DFT results

1. SnCl$_2$⁻ formation through loss of neutral AsH$_3$ in DEA to gaseous SnCl$_2$(AsH$_3$): r²SCAN-D4//ωB97X-D3(BJ) (remark: not checked against measurements) thermochemical threshold energy at 0 K -1.30 eV
2. gas-phase dissociative ionization e⁻ + ZnMe(NHMe) → Zn(NHMe) + CH3⁺ + 2 e⁻: PBE0-D3(BJ)//ωB97X-D3(BJ) (remark: not checked against measurements) thermochemical threshold energy at 0 K 13.13 eV